Computed values

RPBE predicts that Ru self-diffusion along the coincidence interface of Ru(0001) with Ti-terminated TiN(111) (matched at 16:13 surface cells, rotated by 13.9°, TiN strained by 0.3% and 0.3%) (remark: the same calculation in r2SCAN missed its lab check; an idealized interface) has a formation energy of a Ru vacancy, E_f^vac of 1.58 eV and an E_f(Ru_i) of 4.14 eV.
LDA on r²SCAN+rVV10 geometries predicts that a free-standing (101) slab of tetragonal (P42/nmc) ZrO₂ with 6 cation layers (indexed on a 3.6 × 3.6 × 5.2 Å cell, with 2 H2O taken up on each face, doped with 1 Ge for Zr per 45 Å² cell, dopants in the middle layers) (remark: not checked against measurements; sensitive to the arrangement of H) has a magnitude of the change in the vacuum-level step ΔE_vac due to doping of 0.01 eV.
DLPNO-CCSD(T)/CBS//B3LYP-D4 plus ωB97M-V/SMD solvation with no outer waters and a literature proton hydration energy predicts that the aqueous equilibrium [As(H3SiO4)(OH)2] ⇌ [As(H2SiO4)(OH)2]⁻ + H⁺ (ligand, in any protonation state: silicate) (remark: the same calculation in ωB97M-V/SMD missed its lab check; the method's mean absolute error on like measurements is 4.4 log units) has an acidity constant pK_a at 25 °C of 12.7.
PBE0-D3(BJ) on r²SCAN+rVV10 geometries predicts that the reaction Si-O + CH3OH → Si-OCH3 + H-O of one molecule with one Si-O bond in a-SiOCN containing 11 at.% H (Si₄₀O₄₀N₁₈C₁₀H₁₄ cell) (at one 1.63 Å bond picked for a low transition state, with the attacked Si bonded to 4 O, and the leaving O to 2 Si at an angle of 144° to the bond) (remark: barely checked against measurements; the glass is a bond-switching model; probably about 0.2 eV too low, to judge by coupled cluster on molecules) has a transition state energy E_TS (referenced to the free gas and pristine glass) of 0.14 eV and an activation energy E_a from the lowest-energy pre-reaction state at the bond of 0.94 eV.
HSE06 ΔSCF on r²SCAN+rVV10 geometries gives a surface Ga atom (bonded to 5 O; 1.7 Å below the adsorbate-free surface's top heavy atom) beside intact adsorbed HfCl4 on bare β-Ga2O3(010) (coverage 0.73 per nm²) (remark: its lab check passed, but had no case like this; the surface is metastable, as it has a lower form; at best metastable, as a reacted form is lower; a bond of the surface opens) a Ga 2p3/2 chemical shift referenced to the substrate's own Ga 2p3/2 line of 0.42 eV.
r²SCAN-D4//ωB97X-D3(BJ) gives the gas-phase protolysis Pt(NH2)F5 + NH3 → Pt(NH2)2F4 + HF (remark: the same calculation in ωB97M-V missed its lab check on activation energies; strong spin-orbit coupling is left out) an activation enthalpy ΔH‡ at 298 K for the triplet pathway from isolated reactants of 35.1 kJ/mol.
PBEsol on r²SCAN+rVV10 geometries gives a metal–ferroelectric–metal stack (P4mm BaTiO₃ (001) film, VN (001) electrodes, short-circuited) (16 cation planes thick, ending in TiO2 below and BaO above, rock-salt VN strained to fit the film, abrupt single-domain model, polarized toward the top interface) (remark: the same calculation in HSE06 missed its lab check; carriers spilled into the film in r2SCAN+rVV10, so barriers and fields reflect a pinned band edge, not the interface) a conduction-band offset from the electrode Fermi level (P away from the interface) of -0.17 eV, a Φ_n (P pointing toward the interface) of -0.08 eV, a hole Schottky barrier height with polarization pointing away from the interface of 2.00 eV and a hole injection barrier at the electrode to which the polarization points of 1.91 eV.
r²SCAN molecular dynamics gives the recoil ejection of N from the surface of TiN(100) with 3 Cl substituted for each N at 2.8 per nm², from the bare surface (kick along the outward normal to the N atom, which has 4 N-Ti bonds to the surface and lies 2.65 Å below the highest atom, 0.71 nm² cell at 0 K, one trajectory after a recoil of 11.79 eV) a force pulling the N atom back toward the surface at 66.49 fs of 1.07 eV/Å, a force pulling the N atom back toward the surface at 122 fs of 0.29 eV/Å, a force pulling the N atom back toward the surface at 144.46 fs of -0.97 eV/Å, a force pulling the N atom back toward the surface at 160.36 fs of -0.25 eV/Å and a force pulling the N atom back toward the surface at 174.63 fs of -0.02 eV/Å.
DFT (r2SCAN) predicts that an O atom (bonded to 1 In and 3 Zn; 3.99 Å from the defect) at interstitial H (charge +1; as a hydroxyl; nearest metals Zn at 2.5 Å, In at 2.7 Å, Zn at 2.7 Å, In at 2.8 Å and In at 3.5 Å) in a-InGaZnO (In:Ga:Zn = 2:1:2) (remark: such values missed their lab check; a learned potential made the glass; includes a lasting rearrangement of the glass) has a NQCC C_Q for ¹⁷O of 2.87 MHz and a quadrupolar asymmetry of 0.82.
rev-vdW-DF2 predicts that solid Nb(hmds)(CH2tBu)2(C3H9NSi) (CH2tBu has SMILES CC(C)(C)[CH2-], C3H9NSi has SMILES C[Si](C)(C)[N-2]) (molecular crystal, space group P-1, 4 formula units per primitive cell, hypothetical packing copied from the Ta analogue) has a d_avg(Nb–N) of 1.895 Å, a d_avg(Nb–C) of 2.181 Å, a min. intermol. C-H dist. of 2.77 Å, a minimum intermolecular H–H distance of 2.20 Å and a minimum intermolecular C–C distance of 3.68 Å.
rev-vdW-DF2 on r²SCAN+rVV10 geometries predicts that the reaction Si-C + CH3OH → Si-OCH3 + H-C of one molecule with one Si-C bond in CH₂-bridged OSG (SiCOH) with CH₂ at 25% of the bridging sites (modeled as Si₃₂C₁₆O₄₈H₃₂) (at one 1.85 Å bond picked as typical, with the attacked Si bonded to 2 O and 2 C, and the leaving C to 2 H and 2 Si at angles of 109°, 109° and 110° to the bond) (remark: not checked against measurements; the glass is a bond-switching model) has a ΔE(free molecule + empty glass → pre-reaction complex) of -0.08 eV.
rev-vdW-DF2 predicts that the reaction SiH2I2* → SiH2I* + I* on Co/Si-terminated CoSi(100) precovered with 2.6 acac per nm² (1.56 nm² cell, acac: acetylacetonate) has an I-Si bond length in the transition state (breaking bond) of 3.36 Å, a TS imaginary mode frequency with a frozen slab (absolute value) of 53 cm⁻¹, a net Bader charge of the adsorbate at the transition state of -0.44 e and a ΔE_ZPE‡ for the forward reaction of -0.01 eV.